Simulation summary

DFT-PBEsol run on zirconium disulphide [P21/c], uniaxial strain ∥ [001]: +0.75% finished: calculated direct band gap = 0.822 eV
SCAN run on Hf2LaO8Ta [I-4] (remark: doubtful: it includes the strain energy of another functional's geometry) finished: E_form = -3.63 eV/atom
SevenNet-0 (machine-learned potential) run on Cd3O7Zn4 [Imm2] finished: lowest optical phonon frequency at Γ (imaginary shown as negative) = 40.80 cm^-1
MACE-MPA-0+D3(BJ) (machine-learned potential) run on Al3AsP2 [P3m1], uniaxial strain ∥ [0001]: -1.2% finished: E_strain = 1.310 meV per atom, uniaxial stress (tension positive) = -1.683 GPa